First-principles data

Task: estimate the PBEsol ΔSCF on r²SCAN+rVV10 geometries result for an O atom (bonded to Ru, and to 3 Ru of the surface; one of 2 alike) of intact adsorbed RuO4 on Ru(0001) surface with a 1/4 ML p(2×2) oxygen adlayer in hcp hollow sites (adsorbed at a surface density of 0.99 × 10¹⁴ per cm²) (remark: its lab check passed, but had no case like this; partly dissociated, with a bond stretched by over 18%; at best metastable, as a reacted form is lower).
Answer: binding energy of the O 1s photoemission line (zero at the Fermi level, calibrated using one measured line) 530.68 eV

Q: What does r²SCAN ΔSCF on r²SCAN+rVV10 geometries give for a surface O atom (bonded to H and Si, and to La of the adsorbate; donating an H bond to O; 0.4 Å below the adsorbate-free surface's top heavy atom) beside the adsorbed product of the step La-O-H* + HfCl4 → La-O-HfCl3* + HCl (earlier: LaCp3 binds at O-H and loses Cp as CpH, then H2O replaces the grafted group's Cp with OH, releasing CpH (twice)) on (101) surface of α-cristobalite SiO2 with a single-silanol density of 4.9 nm⁻² (adsorbed at a surface density of 0.61 × 10¹⁴ per cm²) (remark: its lab check passed, but had no case like this; the product may have lower forms)?
A: The O 1s core ionization energy (relative to the vacuum level of the surface with no adsorbate, calibrated using one experimental peak) is 538.02 eV, the O 1s binding energy shift relative to the substrate peak is 0.05 eV, the initial-state contribution to the O 1s core-level shift relative to the substrate peak is -0.02 eV and the final-state contribution to the O 1s core-level shift relative to the substrate peak is 0.07 eV.